First-principles data

amorphous Sn0.59Zn0.25In0.09Ga0.07O1.67 by r2SCAN with HSE06's shift (remark: a learned potential made the glass) → refractive index at 633 nm 2.083
amorphous 63SnO2-24Ga2O3-13In2O3 (mol%) by r2SCAN with HSE06's shift (remark: a learned potential made the glass) → refractive index at 633 nm 2.038
amorphous Zn56Ga44 oxide by r2SCAN with HSE06's shift (remark: a learned potential made the glass) → refractive index at 633 nm 1.958
amorphous 39.2SnO2–34.2ZrO2–14.6Ga2O3–12In2O3 (mol%) by r2SCAN with HSE06's shift (remark: a learned potential made the glass) → refractive index at 633 nm 2.066